Computed values

Within r2SCAN on r2SCAN+rVV10 geometries, 2H-WSe2 (P63/mmc) with Br on 1.56% of the Se sites (5.0×10²⁰ cm⁻³) (bulk layered crystal, periodic array of neutral dopants, at the undoped r2SCAN+rVV10 lattice) (remark: not checked against measurements) is found to have a SOC correction to EF − EC in a rigid-band model of the pristine host at equal electron density of -0.003 eV.
3C-SiC (F-43m) with B on 1.56% of the Si sites (7.6×10²⁰ cm⁻³) (periodic array of neutral dopants, at the undoped r2SCAN lattice) was studied in r²SCAN (remark: not checked against measurements), where its spin-orbit-induced change in the band-filling energy Ev − EF of the undoped host at equivalent rigid-band hole doping equals 0.005 eV.
anatase TiO₂:Ta (I41/amd) with Ta_Ti on 6.25% of Ti sites, 1.8×10²¹ cm⁻³ (neutral dopants in a periodic supercell, undoped r2SCAN lattice parameters) was studied in r²SCAN (remark: not checked against measurements), where its SOC correction to EF − EC in a rigid-band model of the pristine host at equal electron density equals 0.000 eV.
wurtzite CdS (P6₃mc) in which Cl replaces 6.25% of the S atoms, a dopant density of 1.2×10²¹ cm⁻³ (neutral dopant superlattice, r2SCAN+rVV10 cell parameters of the undoped host) was studied in r²SCAN (remark: not checked against measurements), where its SOC correction to EF − EC in a rigid-band model of the pristine host at equal electron density equals -0.002 eV.
Within r²SCAN, ZnSe (F-43m) with N on 6.25% of the Se sites (1.4×10²¹ cm⁻³) (periodic array of neutral dopants, at the undoped r2SCAN lattice) (remark: not checked against measurements) is found to have a spin-orbit-induced change in the band-filling energy Ev − EF of the undoped host at equivalent rigid-band hole doping of 0.102 eV.
Within r2SCAN on r2SCAN+rVV10 geometries, HfS2 (P-3m1) with Ta on 11.1% of the Hf sites (1.7×10²¹ cm⁻³) (bulk layered crystal, periodic array of neutral dopants, at the undoped r2SCAN+rVV10 lattice) (remark: not checked against measurements) is found to have a SOC correction to EF − EC in a rigid-band model of the pristine host at equal electron density of 0.000 eV.
Within r²SCAN, 1.4×10²¹ cm⁻³ Se-doped GaAlAs₂ (P-4m2 host, As-site dopant fraction 6.25%) (ordered-alloy model, periodic arrangement of neutral dopant atoms, cell size and shape as in the undoped r2SCAN bulk) (remark: not checked against measurements) is found to have a SOC correction to EF − EC in a rigid-band model of the pristine host at equal electron density of -0.001 eV.
Cl-doped 2H-MoSe₂ (P63/mmc, 6.25% of Se sites substituted, 2.0×10²¹ cm⁻³) (bulk, neutral dopants in a periodic supercell, pristine r2SCAN+rVV10 lattice constants, 3m site symmetry) was studied in r2SCAN on r2SCAN+rVV10 geometries (remark: not checked against measurements; another form is close in energy, and other methods may prefer it), where its SOC correction to EF − EC in a rigid-band model of the pristine host at equal electron density equals -0.002 eV.
AlP:Be (F-43m, [Be] = 1.5×10²¹ cm⁻³, 6.25% of the Al sublattice) (neutral dopants in a periodic supercell, undoped r2SCAN lattice parameters) was studied in r²SCAN (remark: not checked against measurements), where its spin-orbit-induced change in the band-filling energy Ev − EF of the undoped host at equivalent rigid-band hole doping equals 0.019 eV.
2H-WSe2 (P63/mmc) with Cl on 1.56% of the Se sites (5.0×10²⁰ cm⁻³) (bulk layered crystal, periodic array of neutral dopants, at the undoped r2SCAN+rVV10 lattice) was studied in r2SCAN on r2SCAN+rVV10 geometries (remark: not checked against measurements), where its SOC correction to EF − EC in a rigid-band model of the pristine host at equal electron density equals -0.003 eV.
InAlP2 (P-4m2) with Zn on 6.25% of the In sites (6.8×10²⁰ cm⁻³) (ordered alloy, periodic array of neutral dopants, at the undoped r2SCAN lattice) was studied in r²SCAN (remark: not checked against measurements), where its spin-orbit-induced change in the band-filling energy Ev − EF of the undoped host at equivalent rigid-band hole doping equals 0.025 eV.